| crystal | case | method | remark | result |
|---|---|---|---|---|
| the transition state of the gas-phase ligand exchange NbF5 + BCl3 → NbClF4 + BCl2F | singlet path | ωB97X-D3(BJ) | - | B-F distance (forming bond) 1.98 angstrom; Mayer bond order of the forming B-F bond 0.27 |
| intermediate in the aqueous cleavage of the B-F bond of [B(OH)F2-F]⁻ by OH⁻ | 3 further explicit waters, etchant at 1 mol/L, dissociative path; at this point: with the bond broken and nothing in its place | B3LYP-D4/C-PCM | continuum solvation is poor at so high a charge | internuclear distance of the scissile B–F bond to the leaving group 5.185 angstrom |